Calculated properties

* Al5Fe6Ta (P2/m, No. 10): r²SCAN magnetic moment per atom 0.00 Bohr magnetons per atom
* Fr6I2Cl3 (C2/m, No. 12): r2SCAN+rVV10 magnetic moment per atom 0.08 Bohr magnetons per atom
* Li4Cr3V3O12 (P-1): r2SCAN+U magnetic moment per atom 0.05 Bohr magnetons per atom
* Bi2PtY5 (Pnma, No. 62): r2SCAN+rVV10 magnetic moment per atom 0.14 Bohr magnetons per atom
* U2I6Br (P1, No. 1): r2SCAN+U magnetic moment per atom 0.56 Bohr magnetons per atom
* Ga4Ni2CoLa (R-3m, No. 166): r²SCAN magnetic moment per atom 0.00 Bohr magnetons per atom
* OsLi5O5 (C2/m, No. 12): r²SCAN magnetic moment per atom 0.00 Bohr magnetons per atom
* FeNbSe2 (P21/c): r2SCAN+rVV10 magnetic moment per atom 0.00 Bohr magnetons per atom